Calculated properties

## AuPdNi₂Sc₄ (R3̄m)
r2SCAN meta-GGA results
3d orbital population per Sc atom (occupied states): 1.9
scandium 3d band centre (filled states only, Fermi level at zero): -2.25 eV
3d orbital population per Ni atom (occupied states): 8.9
nickel 3d band centre (filled states only, Fermi level at zero): -1.89 eV
4d orbital population per Pd atom (occupied states): 9.3
palladium 4d band centre (filled states only, Fermi level at zero): -3.95 eV

## LaTiO₃ (lanthanum titanium trioxide) (R3̄c)
r2SCAN+U results
bulk modulus: 178 GPa

## ZnSn (P63/mmc)
r2SCAN meta-GGA results
free-carrier plasma frequency: 8.24 eV
root-mean-square Fermi velocity: 12.1 ×10⁵ m/s
bulk resistivity × electron mean free path: 9.14 ×10⁻¹⁶ Ω m²
minimum plasma frequency: 8.15 eV
Drude plasma energy (maximum over directions): 8.41 eV
ρλ product along the best axis: 8.70 ×10⁻¹⁶ Ω m²

## La2CoNiGe4 (Amm2)
r2SCAN meta-GGA results
net spin moment: 0.00 μ_B/atom

## AgHf₂ScN (P4/mmm)
r2SCAN meta-GGA results
D(EF): 0.35 per eV per atom

## AuAgCa (Imm2)
r2SCAN meta-GGA results
mean atomic volume: 22.6 Å3/atom

## ordered Sr₁.₅Ca₁.₅Zn₂ (Amm2)
r2SCAN meta-GGA results
D(EF): 0.89 per eV per atom

## Sc4Co3Pt (Pmmm)
r2SCAN meta-GGA results
net spin moment: 0.14 μ_B/atom